DFT results

Formula & System & Theory & Work function φ [eV] \\
\hline
SnVS4 & ultrathin sheet & r²SCAN+rVV10 & 6.34 \\